Simulation summary

mBJ predicts that orthorhombic CaCO₃ (space group No. 62) has a CBM effective mass of 1.25 m0.
PBEsol gives a neutral Ba vacancy (site 2 of 2) in Ba3ZrSn2O9 (space group P-3m1) (45-atom cell) an average displacement of first-nearest-neighbor atoms away from the defect site of 0.115 Å and a maximum displacement of a host atom from its unrelaxed position of 0.147 Å.
PBE gives the (110) face of chalcopyrite CuAlSe₂ (10.0 Å thick film) a surface formation energy of 0.35 J m-2.
PBE+D3(BJ) predicts that monoclinic Hf₂ZrSe₄Te₂ (space group No. 12) has a unit cell dimension a of 14.33 Å, a b-axis lattice constant of 3.770 Å, a lattice constant c of 9.011 Å and a cell angle beta (conventional cell) of 106.1 degrees.